Calculated properties

We ran MACE-MPA-0 (machine-learned potential) on a neutral C interstitial (C_i) in YbRhIn5 in P4/mmm, tetragonal (supercell size: 28 atoms, reference: pure elements) and found that its formation energy E_f is 2.44 eV. We ran GGA-PBEsol on Na2AgAuPb2Se4 in P-1, triclinic and found that its electron band mass is 0.27 m_0. When a neutral Se vacancy defect (Vac_Se) in HfH2Se2 in P-1, triclinic (supercell size: 35 atoms) is calculated with r2SCAN meta-GGA (remark: doubtful), the total spin magnetic moment of the cell is 0.332 Bohr magnetons and the largest atomic spin magnetic moment is 0.037 Bohr magnetons. When Se-site Cl (Cl_Se) (next to 6 Pb) in PbSnSe2 in R-3m, rhombohedral (1 out of 16) is calculated with SevenNet-l3i5 (machine-learned potential), the energy of substitution is -0.41 eV.